DFT results

Within B3LYP-D4/C-PCM with no outer waters, the aqueous species La(H<sub>3</sub>SiO<sub>4</sub>)(H<sub>2</sub>O)<sub>7</sub>²⁺ (square antiprismatic, singlet, ligand bound by 1 O, protonated at O ×3; ligand, in any protonation state: silicate) is found to have a La–O(ligand) distance of 2.398 angstrom, a r<sub>min</sub>(La–O<sub>water</sub>) of 2.637 angstrom and a longest La–OH2 bond length of 2.686 angstrom.